Calculated properties

cyclo[CCH₂CH₂CCHCH₂CH₂CH]* → cyclo[CCCH₂CH₂CCHCH₂CH₂]* + H* on Ir(211)
functional: rev-vdW-DF2
remark: this method missed its lab check
activation barrier from the adsorbed reactant: 0.03 eV

α-cristobalite SiO₂(101) surface with 4.9 single silanols/nm², etch step (*O)2(*S)SiF + HF(g) + HF(g) → (*O)2SiF2 + *SH + HF(g) (HF breaking the Si-S back bond, with a second HF as the proton's relay; S in place of one of the site's O neighbours), A_cell = 1.63 nm²
functional: rev-vdW-DF2//r²SCAN+rVV10
remark: not checked against measurements
co-adsorption energy of both molecules before reaction (negative if bound): -1.05 eV
reaction energy (from the separated reactants to the separated products): 0.02 eV
reaction energy (from the separated reactants to the adsorbed products, before desorption): -0.21 eV
desorption energy of the gaseous product: 0.24 eV

O interstitial in an amorphous Ga-Zn mixed oxide (Ga:Zn = 2:1 by moles of metal), at a site where it rests at charge 0 as a peroxide ion, with O bonded to Ga at 1.94 Å, Ga at 1.96 Å, and O bonded to Ga at 1.89 Å, Zn at 2.33 Å, Fermi level at the conduction band minimum, against ½O2
functional: HISS
remark: a learned potential made the glass; not checked against measurements, and a related check on crystals missed; one site in one model
formation energy (charge 0): 0.84 eV
formation energy (charge -2): -3.39 eV

wurtzite AlN in P63mc, O on N's site, charge -1, atom: N with 4 Al at 1.83 to 1.91 Å, 4.2 Å from the defect
functional: HSE06 ΔSCF on r²SCAN geometries
remark: such values missed their lab check
core-level N 1s binding-energy shift (relative to the perfect crystal): -1.01 eV

beta-Si₃N₄ in P6₃/m, N self-interstitial (Nᵢ), lowest-energy configuration for each charge state
functional: HSE06
remark: the supercell may bias an open shell's anisotropy; it may have changed its form; not checked against measurements
transition level above the valence band top at -2% biaxial strain in the (001) plane (0/-1): 1.422 eV
transition level above the valence band top at +2% biaxial strain in the (001) plane (0/-1): 2.268 eV

clean Ru(0001), reaction Ru(dmpd)2 → C14H21Ru* + H* (by C-H scission; Ru(dmpd)2 = bis(2,4-dimethylpentadienyl)ruthenium) at a full inhibitor layer of aniline (bound by aniline → C6H6N* + ½ H2; 1.9 per nm²), in-plane cell area 1.57 nm²
functional: r²SCAN+rVV10
reacting C-H distance at the transition state: 1.53 Å
reacting H-Ru distance at the transition state: 1.67 Å
reacting C-Ru distance at the transition state: 2.72 Å

zinc-blende InAs, N interstitial (Nᵢ)
functional: r²SCAN+rVV10
distance from the N atom to its nearest neighbour, As (charge +1): 1.80 Å
distance from the N atom to its nearest neighbour, As (charge 0): 1.79 Å

Hf4Al3 in P6/mmm, r2SCAN structure
functional: PBEsol
ballistic conductance per area (across the (0001) plane): 0.466 ×10¹⁵ S/m²
ballistic conductance per area (across the (10-10) plane): 0.265 ×10¹⁵ S/m²
ballistic conductance per area (across the (11-20) plane): 0.270 ×10¹⁵ S/m²
ballistic conductance per area (across the (10-11) plane): 0.407 ×10¹⁵ S/m²